First-principles data

HSE06 on r2SCAN geometries run on amorphous InGaZnO₄ cooled from the melt at 3 K/ps, Ga atom (bonded to 4 O at 1.82 to 1.90 Å), no defects, quench #2 (remark: such values missed their lab check; a learned potential made the glass; the sign means little, as η is near 1) finished: nuclear quadrupole coupling constant C_Q of ⁷¹Ga = -18.0 MHz